DFT results

* (010)-oriented γ-aluminium hydride surface, 11.0 Å film: HSE06@PBE ionization potential 7.0 eV